GaAu (space group I41/amd) was studied in PET-OMAD-S (machine-learned potential), where its formation energy per atom equals -0.14 eV per atom.

Ti3GaN (space group P4/mbm) was studied in PET-OMat-S (machine-learned potential), where its formation energy per atom equals -1.03 eV per atom.

NiV2 (space group P-3m1) was studied in RPA@r2SCAN, where its formation energy per atom equals 0.00 eV per atom.

Within r2SCAN+D3(BJ)-ATM, ZnCaCl4 (space group I41/a) is found to have a formation energy per atom of -2.10 eV per atom.

Within DFT-LDA, ZnPd5Se (space group P4/mmm) (remark: doubtful: it includes the strain energy of another functional's geometry) is found to have a formation energy per atom of -0.30 eV per atom.

Within r2SCAN+D3(BJ)-ATM, LiLa2CuO2Se2 (space group P-4m2) is found to have a formation energy per atom of -2.49 eV per atom.

MoVW2 (space group F-43m) was studied in HSE06 hybrid DFT, where its formation energy per atom equals -0.11 eV per atom.

Within DFT-LDA, InSeF (space group C2/m) (remark: doubtful: it includes the strain energy of another functional's geometry) is found to have a formation energy per atom of -1.43 eV per atom.

Within HSE06 hybrid DFT, SnGaZn5 (space group P4/mmm) is found to have a formation energy per atom of 0.13 eV per atom.

AlIrMo3Ti3 (space group R3) was studied in DFT-LDA, where its formation energy per atom equals -0.42 eV per atom.

Within r2SCAN meta-GGA, BiLi5F8 (space group C2/m) is found to have a formation energy per atom of -2.89 eV per atom.

Within HSE06 hybrid DFT, WTiZr (space group Imma) (remark: doubtful: it includes the strain energy of another functional's geometry) is found to have a formation energy per atom of 0.06 eV per atom.

Ga2Cu2ScCa (space group P-3m1) was studied in DFT-LDA, where its formation energy per atom equals -0.50 eV per atom.

Within rev-vdW-DF2, Al3IrCa (space group I4mm) (remark: doubtful: it includes the strain energy of another functional's geometry) is found to have a formation energy per atom of -0.53 eV per atom.

Within HSE06 hybrid DFT, In3PdIrTi3 (space group P-6) is found to have a formation energy per atom of -0.56 eV per atom.

V3HfS6 (space group R-3) was studied in DFT (PBEsol), where its formation energy per atom equals -1.01 eV per atom.

Within r2SCAN meta-GGA, Li3Ti2Hf (space group P4/mmm) is found to have a formation energy per atom of 0.49 eV per atom.

PdSrP (space group P63/mmc) was studied in r2SCAN meta-GGA, where its formation energy per atom equals -1.13 eV per atom.

Within PBEsol+D3, PbZn3Se2STe (space group Cm) (remark: doubtful: it includes the strain energy of another functional's geometry) is found to have a formation energy per atom of -0.46 eV per atom.

Within PET-OMat-S+D3(BJ) (machine-learned potential), BaSrSeTe (space group R3m) is found to have a formation energy per atom of -1.92 eV per atom.

Ti2WTa2 (space group I4mm) was studied in WC (remark: doubtful: it includes the strain energy of another functional's geometry), where its formation energy per atom equals 0.06 eV per atom.

Within WC, BiIn3Te4 (space group I4/mmm) (remark: doubtful: it includes the strain energy of another functional's geometry) is found to have a formation energy per atom of -0.24 eV per atom.

SrY2Ag2Au (space group I4mm) was studied in MACE-MPA-0 (machine-learned potential), where its formation energy per atom equals -0.49 eV per atom.

Within r2SCAN meta-GGA, Ga3AlGeSb2Te (space group Cm) is found to have a formation energy per atom of -0.24 eV per atom.

Within r2SCAN meta-GGA, RuIrMoW (space group Pmmm) is found to have a formation energy per atom of -0.13 eV per atom.

AlIn3Te6 (space group R3) was studied in PBEsol+D3, where its formation energy per atom equals -0.24 eV per atom.

CdAg2SiSe2S2 (space group Pc) was studied in LAK (remark: doubtful: it includes the strain energy of another functional's geometry), where its formation energy per atom equals -0.58 eV per atom.

Within HSE06 hybrid DFT, Zn2CuTa (space group P4/mmm) is found to have a formation energy per atom of -0.07 eV per atom.

Within DFT (PBEsol), Ga2S2Se (space group I41md) is found to have a formation energy per atom of -0.65 eV per atom.

Co3PdGeSi3 (space group R3) was studied in r2SCAN+rVV10, where its formation energy per atom equals -0.30 eV per atom.

Within vdW-DF-cx, ZnCdRb2F6 (space group Fm-3m) (remark: doubtful: it includes the strain energy of another functional's geometry) is found to have a formation energy per atom of -2.66 eV per atom.

Mo3Ag (space group Pm-3n) was studied in r2SCAN meta-GGA, where its formation energy per atom equals 0.42 eV per atom.